DFT results

PBEsol run on ZrFeCo (Imma) (remark: doubtful: it relaxed to a cell whose proportions differ from the given one's by over 8%) finished: net moment = 0.62 μB per atom